Q: What does RPBE on rescaled r2SCAN geometries give for a free-standing 1.32 nm diameter [100] nanowire of Nb [Im-3m] (25 atoms per unit cell, T = 300 K, transport along the wire axis) (remark: not checked against measurements; functionals differ widely on its moments; the k-mesh may miscount a channel)?
A: The ballistic conductance is 29.9 G₀, the ballistic conductance per cross-sectional area is 1.66 ×10¹⁵ S/m², the ratio to the bulk's ballistic conductance per area is 0.879 and the ratio to the bulk's conductivity (at the same constant relaxation time) is 0.631.

Task: estimate the TASK on r2SCAN geometries result for InGaZnO4 (R3m) with Ce on 25% of the Ga sites (3.1×10²¹ cm⁻³) (crystal with Ga and Zn in separate layers, periodic array of neutral dopants, at the undoped r2SCAN lattice, no spin-orbit coupling) (remark: not checked against measurements; one dopant per cell can't show mixed charge states; dopant states pin the Fermi level, so the carrier count is an estimate).
Answer: number of free electrons per dopant 0.14

Task: estimate the ωB97M-V//ωB97X-D3(BJ) result for the gas-phase dissociation C2F5 → C2F4 + F (parent molecule: pentafluoroethyl radical) (remark: not checked against measurements).
Answer: bond dissociation energy at 0 K 3.11 eV

Task: estimate the PBEsol (partly with r2SCAN force constants) + T-matrix and Boltzmann transport result for a substitutional magnesium dopant in cubic diamond (C) (1 × 10^20 defects per cm^3, each with charge +1 and 3 unpaired electrons, no phonon scattering by free carriers) (remark: the same calculation in r2SCAN missed its lab check on dopants that give free carriers; leaves out scattering by the defect's spin or reorientation; from a small supercell, whose images affect the defect strongly).
Answer: lattice thermal conductivity at 300 K (with only the defect's mass change) 1230 W/(m K) and lattice thermal conductivity at 300 K (with only the defect's force-constant change) 654 W/(m K)

Task: estimate the r2SCAN+rVV10 result for the band of the torsion of OH bonded to Ga (mixed with the bend of OH bonded to two Zn; 2 modes per cell) on amorphous InGaZnO4 with 6.9 OH per nm² (1.2 nm² cell) (remark: one small patch, and a learned potential made the glass).
Answer: share of the named motion in the band 47 %

Task: estimate the r2SCAN+rVV10 result for bulk CsCl-type NiAl (zero external stress) (remark: not checked against measurements).
Answer: lattice constant a 2.857 Å

Task: estimate the r2SCAN+rVV10 result for a surface O atom (bonded to In, and to Mo of the adsorbate; 1.1 Å above the adsorbate-free surface's top heavy atom) beside the adsorbed product of the step MoO2Cl2 → MoO2Cl* + Cl* on clean bixbyite In2O3(111) surface (adsorption density 0.56 nm⁻²) (remark: the product may have lower forms).
Answer: bond length O-In 2.26 Å and bond length O-Mo (to the adsorbate) 1.74 Å

Q: What does PBE0-D3(BJ)//ωB97X-D3(BJ) give for the gas-phase oxidative addition of CH4 to Ru(tmm)(CO)2 to give RuH(CH3)(tmm)(CO)2 (tmm: trimethylenemethane) (remark: the same calculation in ωB97M-V missed its lab check on transition metals' reaction enthalpies; a species has a lower, rearranged form)?
A: The reaction enthalpy at 298 K is 190.9 kJ/mol.